First-principles data

1. Si5CGe4 (space group I-4m2): MACE-MPA-0 (machine-learned potential) lowest Γ-point phonon frequency excluding acoustic modes (imaginary reported as negative) 72.59 cm-1
2. TiNbAgAl5 (space group P4/mmm): PET-OMat-S (machine-learned potential) K0 112 GPa
3. beta′-MoO3, (001) biaxial strain, ε = -1%: PBEsol largest Mo–ligand distance in the first coordination shell 2.256 angstrom, lattice strain perpendicular to the (001) planes 0.261 %
4. Ca2HfZrGe2O10 (space group P-1): SevenNet-0 (machine-learned potential) (remark: doubtful: the cells may differ in a second way, such as a distortion that only some of them made, so their differences needn't come from the stated change) frequency of the highest optical mode at Γ in the computed cell 817.7 cm-1